Q: What does LAK on r2SCAN geometries give for an H atom (of a hydroxyl; nearest O at 0.971 and 2.38 Å; its O has Ga at 1.87 Å (which has 4 O), Ga at 2.03 Å (5 O)) at interstitial H (charge -1; as a hydroxyl; nearest metals Ga at 2.4 Å, Ga at 2.6 Å, Ga at 2.8 Å, Ga at 2.9 Å and Ga at 3.1 Å) in a-GaZnO (Ga:Zn = 2:1) (remark: such values missed their lab check, which had only other elements; a learned potential made the glass; metals trap two of the electrons)?
A: The NQCC C_Q for ²H is 0.280 MHz and the quadrupole asymmetry parameter η is 0.06.